{"compound": "AgBiTe2", "space_group": "#166", "system": "electrons in the conduction band", "method": "r2SCAN + spin-orbit coupling", "remark": "The undoped crystal's own electrons and holes change the coefficient by 10 μV/K or more up to 10²⁰ per cm³ at 300 K, up to 10²⁰ at 600 K and up to 10²⁰ at 900 K, and the second set's often at heavier doping and lower temperature too. Those values, of which some even have their sign reversed, hang on the overlap, and on giving electrons and holes the same relaxation time. r2SCAN can close a real gap. HSE06 gives these bands a gap of 0.15 eV", "peak thermoelectric power factor per relaxation time at 600 K for a thermopower magnitude of 100 μV/K or more [×10¹⁰ W/(m K² s)]": 50, "peak thermoelectric power factor per relaxation time at 900 K for a thermopower magnitude of 100 μV/K or more [×10¹⁰ W/(m K² s)]": 98}
{"compound": "Cd2Ge2As3P", "space_group": "#5", "system": "electrons in the conduction band", "method": "r2SCAN + spin-orbit coupling", "remark": "The undoped crystal's own electrons and holes change the coefficient by 10 μV/K or more up to 10¹⁸ per cm³ at 900 K, and the second set's often at heavier doping and lower temperature too. Those values hang on the gap, and on giving electrons and holes the same relaxation time. r2SCAN usually makes a gap too narrow. HSE06 gives these bands a gap of 0.83 eV", "(S²σ/τ)_max at T = 300 K [×10¹⁰ W/(m K² s)]": 0.78, "(S²σ/τ)_max at T = 600 K [×10¹⁰ W/(m K² s)]": 2.6, "(S²σ/τ)_max at T = 900 K [×10¹⁰ W/(m K² s)]": 12}
{"compound": "SrGaPO", "space_group": "#186", "system": "electrons in the conduction band", "method": "HSE06 + spin-orbit coupling", "(S²σ/τ)_max at T = 300 K [×10¹⁰ W/(m K² s)]": 24, "(S²σ/τ)_max at T = 600 K [×10¹⁰ W/(m K² s)]": 69, "(S²σ/τ)_max at T = 900 K [×10¹⁰ W/(m K² s)]": 120}
{"compound": "Ruddlesden-Popper Sr2ZrO4", "space_group": "#139", "system": "hole transport", "method": "HSE06 + spin-orbit coupling", "(S²σ/τ)_max at T = 300 K [×10¹⁰ W/(m K² s)]": 13, "(S²σ/τ)_max at T = 600 K [×10¹⁰ W/(m K² s)]": 26, "(S²σ/τ)_max at T = 900 K [×10¹⁰ W/(m K² s)]": 37}
{"compound": "Ba2MgP2", "space_group": "#72", "system": "electrons in the conduction band", "method": "HSE06 + spin-orbit coupling", "(S²σ/τ)_max at T = 300 K [×10¹⁰ W/(m K² s)]": 6.0, "(S²σ/τ)_max at T = 600 K [×10¹⁰ W/(m K² s)]": 20, "(S²σ/τ)_max at T = 900 K [×10¹⁰ W/(m K² s)]": 37}
{"compound": "Sr2GeF8", "space_group": "#12", "system": "electrons in the conduction band", "method": "r2SCAN + spin-orbit coupling", "(S²σ/τ)_max at T = 300 K [×10¹⁰ W/(m K² s)]": 3.5, "(S²σ/τ)_max at T = 600 K [×10¹⁰ W/(m K² s)]": 9.6, "(S²σ/τ)_max at T = 900 K [×10¹⁰ W/(m K² s)]": 17}
{"compound": "Ba2CaGa2As4", "space_group": "#12", "system": "electrons in the conduction band", "method": "r2SCAN + spin-orbit coupling", "remark": "The undoped crystal's own electrons and holes change the coefficient by 10 μV/K or more up to 10¹⁸ per cm³ at 300 K, up to 10¹⁹ at 600 K and up to 10²⁰ at 900 K, and the second set's often at heavier doping and lower temperature too. Those values hang on the gap, and on giving electrons and holes the same relaxation time. r2SCAN usually makes a gap too narrow. HSE06 gives these bands a gap of 0.52 eV", "peak thermoelectric power factor per relaxation time at 300 K for a thermopower magnitude of 100 μV/K or more [×10¹⁰ W/(m K² s)]": 10}
{"compound": "SrAg2Se2", "space_group": "P-3m1", "system": "electrons", "method": "r2SCAN + spin-orbit coupling", "(S²σ/τ)_max at T = 300 K [×10¹⁰ W/(m K² s)]": 1.5, "(S²σ/τ)_max at T = 600 K [×10¹⁰ W/(m K² s)]": 4.0, "(S²σ/τ)_max at T = 900 K [×10¹⁰ W/(m K² s)]": 7.2}
{"compound": "BeAs2", "space_group": "#14", "system": "electrons in the conduction band", "method": "r2SCAN + spin-orbit coupling", "remark": "The undoped crystal's own electrons and holes change the coefficient by 10 μV/K or more up to 10¹⁸ per cm³ at 900 K, and the second set's often at heavier doping and lower temperature too. Those values hang on the gap, and on giving electrons and holes the same relaxation time. r2SCAN usually makes a gap too narrow. HSE06 gives these bands a gap of 1.40 eV", "(S²σ/τ)_max at T = 300 K [×10¹⁰ W/(m K² s)]": 19, "(S²σ/τ)_max at T = 600 K [×10¹⁰ W/(m K² s)]": 37, "(S²σ/τ)_max at T = 900 K [×10¹⁰ W/(m K² s)]": 53}
{"compound": "AgIn2SbTe2", "space_group": "#119", "system": "hole transport", "method": "HSE06 + spin-orbit coupling", "(S²σ/τ)_max at T = 300 K [×10¹⁰ W/(m K² s)]": 4.7, "(S²σ/τ)_max at T = 600 K [×10¹⁰ W/(m K² s)]": 14, "(S²σ/τ)_max at T = 900 K [×10¹⁰ W/(m K² s)]": 26}
{"compound": "Cu2InGaO4", "space_group": "#164", "system": "electrons in the conduction band", "method": "r2SCAN + spin-orbit coupling", "remark": "The undoped crystal's own electrons and holes change the coefficient by 10 μV/K or more up to 10¹⁹ per cm³ at 900 K, and the second set's often at heavier doping and lower temperature too. Those values hang on the gap, and on giving electrons and holes the same relaxation time. r2SCAN usually makes a gap too narrow. HSE06 gives these bands a gap of 1.86 eV", "(S²σ/τ)_max at T = 300 K [×10¹⁰ W/(m K² s)]": 2.9, "(S²σ/τ)_max at T = 600 K [×10¹⁰ W/(m K² s)]": 8.0, "(S²σ/τ)_max at T = 900 K [×10¹⁰ W/(m K² s)]": 14}
{"compound": "CsBr3", "space_group": "Pnma", "system": "holes", "method": "HSE06 + spin-orbit coupling", "(S²σ/τ)_max at T = 300 K [×10¹⁰ W/(m K² s)]": 10, "(S²σ/τ)_max at T = 600 K [×10¹⁰ W/(m K² s)]": 11, "(S²σ/τ)_max at T = 900 K [×10¹⁰ W/(m K² s)]": 9.8}